We ran r²SCAN+rVV10 on I4/mcm W<sub>2</sub>B(101) grown on P-62m Pt<sub>2</sub>Ge(10-10) and found that its interface separation energy is 4.45 J/m^2, its shortest nearest-neighbor distance across the interface is 2.12 Å and its contact potential V<sub>c</sub> is -0.637 eV.